{"formula": "β-ZrF4(100) bearing one additional ZrF4 unit", "case": "reaction Zr(DME)* + 4 F* → ZrF4(DME)(g) (DME = 1,2-dimethoxyethane) at the added Zr atom (originally bonded to 6 F), 1.54 nm² cell", "xc": "ωB97M-V//r²SCAN+rVV10", "remark": "not checked against measurements", "desorption energy of the etch product [eV]": 2.99}
{"formula": "amorphous oxide of In and Ga in the atomic ratio 1:1", "case": "O atom (bonded to 1 In and 2 Ga; 2.80 Å from the defect) at an O vacancy with one H 4.3 Å away (charge -1; as H on metal; the missing O was bonded to 1 In and 2 Ga; the metals nearest to the vacant site are Ga at 1.6 Å, Ga at 1.7 Å, In at 1.8 Å, Ga at 2.7 Å and Ga at 4.2 Å)", "xc": "r²SCAN", "remark": "such values missed their lab check; a learned potential made the glass; metals trap two of the electrons, and in HSE06 such forms are almost never as stable as charge +1", "quadrupole coupling C_Q of ¹⁷O [MHz]": 4.97, "field-gradient asymmetry η": 0.78}
{"formula": "fluorinated monoclinic HfO2(001), with 7.6 bridging F per nm²", "case": "surface Hf atom (bonded to 4 O and 2 F, and to O of the adsorbate; 1.0 Å below the adsorbate-free surface's top heavy atom) beside intact adsorbed H2O2, coverage 0.95 per nm²", "xc": "r²SCAN on r²SCAN+rVV10 geometries", "remark": "one of several forms of this termination; the surface is metastable, as it has a lower form", "Bader charge of Hf (ground state) [e]": 2.66, "Bader charge of Hf (with the core hole, counting its charge) [e]": 2.83}
{"formula": "Pd2Si", "sg": "P-62m", "case": "Re migration by the interstitial mechanism", "xc": "optB86b-vdW on r²SCAN geometries", "remark": "not checked against measurements", "energy of the true interstitial above the lowest form, where it takes a host atom's site [eV]": 0.06}
{"formula": "MoF6/SiHCl3/H2 thermal ALD of Mo5Si3 (dosed in that order) on Si-terminated Mo5Si3(110)", "case": "doses: 10 Pa for 2 s then 100 Pa for 10 s then 100 Pa for 10 s, with 5 s purges", "xc": "a mean-field microkinetic model on rev-vdW-DF2 (worse than guessing on published processes)", "remark": "this model missed its lab check; saturation is unsure, as dense layers rebuild the surface; no growth of Mo5Si3; that may be false, as this functional puts deposition too far uphill", "net Mo growth per cycle (100 °C) [atoms/nm²]": 0.00, "net Si growth per cycle (100 °C) [atoms/nm²]": 0.00, "net Mo growth per cycle (200 °C) [atoms/nm²]": 0.00, "net Si growth per cycle (200 °C) [atoms/nm²]": 0.00, "net Mo growth per cycle (300 °C) [atoms/nm²]": 0.00, "net Si growth per cycle (300 °C) [atoms/nm²]": 0.00}
{"formula": "amorphous oxide of In and Ga in the atomic ratio 1:2", "case": "O atom (bonded to 2 In and 2 Ga at 1.90 to 2.29 Å), defect-free, quenched sample 5", "xc": "r²SCAN", "remark": "such values missed their lab check; a learned potential made the glass; the sign means little, as η is near 1", "quadrupole coupling C_Q of ¹⁷O [MHz]": 3.17, "field-gradient asymmetry η": 0.98}
{"formula": "post-reaction complex of the ligand exchange In(CH3)3 + BBr3 → In(CH3)2Br + BBr2CH3 in the gas phase", "case": "singlet", "xc": "PBE0-D3(BJ)//ωB97X-D3(BJ)", "remark": "not checked against measurements", "enthalpy at 298 K relative to the separated reactants [kJ/mol]": -182.9}
{"formula": "the reaction HCN* → CH* + N* on Si-terminated tetragonal WSi2(112) precovered with 12.1 N per nm²", "case": "1.24 nm² cell", "xc": "harmonic transition-state theory on optB88-vdW//rev-vdW-DF2", "remark": "the same calculation in rev-vdW-DF2 missed its lab check on clean surfaces' barriers; the surface itself rearranges; the layer rearranges into a higher form than its reference, and a lower one may exist; the layer has a lower arrangement that the search missed; the barrier may be too high, as the path starts above the reactants' lowest state; the saddle has no imaginary mode on a rigid slab; counts from the reactant's rearranged layer; the top may be too high, as its layer is in a higher form than the reactant's; may include a further rebuilding of the surface; a lower path, on which other bonds change too, may exist; the barrier may be too low, as DFT didn't follow the whole path", "log10 of the backward rate constant in s⁻¹ (300 °C, per site at unit coverages)": -7.9}
{"formula": "4H-SiC(000-1), with one H on each top C atom", "case": "etch step (*Si)3CH + Br(g) → (*Si)3C• + HBr(g) (Br• taking H), 0.98 nm² cell", "xc": "HSE06-D3(BJ)//r²SCAN+rVV10", "remark": "this method missed its lab check on barriers; its electronic state is in doubt; no saddle was found; on the hexagonally stacked one of this polytype's two terraces; semilocal DFT tends to lower or remove radicals' barriers; the gas has taken charge in one state, which semilocal DFT tends to put too low", "activation barrier (from the adsorbed state) [eV]": 1.14}
{"formula": "reaction Rh(EtCp)(cod)* → Rh(cod)* + (EtCp)* on Rh(211) precovered with 7.9 NH per nm²", "case": "1.78 nm² cell, cod: 1,5-cyclooctadiene", "xc": "harmonic transition-state theory on RPBE//rev-vdW-DF2", "remark": "only an estimate, as no saddle converged; may be too fast, as any rise to the separated fragments isn't counted; the reactant is unbound in this method, so this means little", "log10 of the forward rate constant in s⁻¹ (200 °C)": -15.7, "log10 of the forward rate constant in s⁻¹ (300 °C)": -10.9, "log10 of the forward rate constant in s⁻¹ (400 °C)": -7.4}
{"formula": "cubic diamond (carbon)", "case": "complex of substitutional magnesium and substitutional tin, in its lowest form at each charge", "xc": "DD-r²SCAN", "relaxation volume (charge +1, Fermi level at the valence band top) [Å³]": 22.2, "relaxation volume (charge +1, Fermi level at the conduction band bottom) [Å³]": 23.1, "slope of the formation energy with tensile biaxial strain in the (001) plane (charge +1, Fermi level at the valence band top, minimum over orientations) [meV/%]": -1191, "slope of the formation energy with tensile biaxial strain in the (001) plane (charge +1, Fermi level at the valence band top, maximum over orientations) [meV/%]": -1144, "slope of the formation energy with tensile strain under uniaxial stress along [110] (charge +1, Fermi level at the valence band top, minimum over orientations) [meV/%]": -770, "slope of the formation energy with tensile strain under uniaxial stress along [110] (charge +1, Fermi level at the valence band top, maximum over orientations) [meV/%]": -409}
{"formula": "polar orthorhombic (Pca21) HfO2 with Gd on 6.25% of the cation sites and compensating vacancies on 1.56% of the O sites", "case": "(001) film at -1% biaxial strain, one quasi-random Hf30Gd2O63 cell, uniform polarization reversal through the tetragonal structure", "xc": "DFT-LDA", "remark": "the same calculation in r2SCAN+rVV10 missed its lab check; the tetragonal structure is distorted; real films switch at far lower fields", "intrinsic coercive field from the path's steepest slope (forward) [MV/cm]": 18.1, "intrinsic coercive field from the path's steepest slope (backward) [MV/cm]": 9.6}